Calculated properties

With PBE0-D3(BJ), we obtain for the gas-phase reaction IrCp(C2H4)(CO) → IrCp(CO) + C2H4 a d(Ir-C) to the leaving ligand in the reactant of 2.114 Å, a Wiberg-Mayer bond order to the leaving group (total) of 1.18, a Bader fragment charge of the leaving ligand before dissociation of -0.16 e and an electronic dissociation energy to frozen fragments of 351 kJ mol⁻¹.